Computed values

Crystal & Space group & Theory & Cell volume per atom [Å^3/atom] \\
\hline
PdV$_5$W$_4$ & P4/mmm, No. 123 & DFT (r2SCAN) & 14.5 \\
CdHgS$_2$ & R$\bar{3}$m, No. 166 & r2SCAN+rVV10 & 25.9 \\